Calculated properties

Calculations on interstitial H at the coincidence interface of C54 TiSi2(001) with bcc Ta(110) (interface of 6:15 surface cells with one solute atom in each 1.18 nm², lattices rotated 10.7° relative to each other, Ta strain components 1.6% and 0.2%, shortest cell edge a and longest c) with r2SCAN (remark: not checked against measurements; an idealized interface, with no sites tried inside the Ta) yield a segregation energy from an interstitial site in bulk TiSi2 (negative if bound) (most stable site) of -0.99 eV.
With PBEsol, we obtain for interstitial H at the coincidence interface of C54 TiSi2(001) with Si-terminated 3C-SiC(111) (one solute atom per 0.59 nm², matched at 3:7 surface cells, rotated by 10.7°, SiC strained by 1.6% and 1%, with a the shortest axis and c the longest) (remark: not checked against measurements; an idealized interface, with no sites tried inside the SiC) a segregation energy from an interstitial site in bulk TiSi2 (negative if bound) (most stable site) of -0.29 eV.
Calculations on the (131) twin boundary of C54 TiSi2 with an interstitial O atom (boundary solute density of one atom per 0.73 nm², a, b and c assigned from shortest to longest axis) with PBEsol (remark: not checked against measurements) yield a segregation energy from an interstitial site in bulk TiSi2 (negative if bound) (most stable site) of -1.16 eV.
With PBEsol, we obtain for interstitial H at the metastable form of the coincidence interface of C54 TiSi2(001) with N-terminated TiN(111) (one solute atom in 1.38 nm², cells matched 7:19 at the surfaces, in-plane twist 4.2°, TiN strains -3.1% and -3.6%, abc setting ordered shortest to longest) (remark: not checked against measurements; an idealized interface, with no sites tried inside the TiN; the clean interface may be only metastable) a segregation energy from an interstitial site in bulk TiSi2 (negative if bound) (most stable site) of -0.65 eV.
Calculations on interstitial C at the coincidence interface of C54 TiSi2(001) with two sheets of graphene (one solute atom per 0.59 nm², matched at 1:4 surface cells, rotated by 0.1°, graphene strained by -2.8% and -3.4%, with a the shortest axis and c the longest) with RPBE+D4 (remark: not checked against measurements; an idealized interface, with no sites tried inside the graphene) yield a segregation energy from an interstitial site in bulk TiSi2 (negative if bound) (most stable site) of -1.44 eV.
With r2SCAN, we obtain for interstitial O at the metastable form of the coincidence interface of C54 TiSi2(001) with N-terminated wurtzite AlN(000-1) (most stable interstitial site, one solute atom per 0.79 nm², matched at 4:9 surface cells, rotated by 0.1°, AlN strained by 2.5% and 1.9%, with a the shortest axis and c the longest) (remark: not checked against measurements; an idealized interface, with no sites tried inside the AlN; the clean interface may be only metastable) a segregation energy from an interstitial site in bulk TiSi2 (negative if bound) of -3.40 eV.
With RPBE, we obtain for interstitial N at the coherent interface of C54 TiSi2(001) with O-terminated α-quartz SiO2(0001) (one solute atom in 0.59 nm², cells matched 1:1 at the surfaces, in-plane twist 0.1°, SiO2 strains -2.9% and -3.4%, abc setting ordered shortest to longest) (remark: not checked against measurements; an idealized interface, with no sites tried inside the SiO2) a segregation energy from an interstitial site in bulk TiSi2 (negative if bound) (most stable site) of -2.26 eV.
Calculations on interstitial H at the coincidence interface of C54 TiSi2(001) with Ta-terminated WC-type TaN(0001) (one solute atom per 1.38 nm², matched at 7:19 surface cells, rotated by 4.2°, TaN strained by -1.2% and -1.8%, with a the shortest axis and c the longest) with RPBE (remark: not checked against measurements; an idealized interface, with no sites tried inside the TaN) yield a segregation energy from an interstitial site in bulk TiSi2 (negative if bound) (most stable site) of -0.64 eV.
Calculations on interstitial H at the coincidence interface of C54 TiSi2(001) with Ru(0001) (one solute atom per 0.79 nm², matched at 1:3 surface cells, rotated by 29.9°, Ru strained by 2% and 1.4%, with a the shortest axis and c the longest) with RPBE (remark: not checked against measurements; an idealized interface, with no sites tried inside the Ru) yield a segregation energy from an interstitial site in bulk TiSi2 (negative if bound) (most stable site) of -0.11 eV.